## AgCrS<sub>2</sub> (silver chromium disulfide) (R3m), +2% uniaxial strain along [0001]
r²SCAN results
strain averaged over the two transverse directions: -0.648 %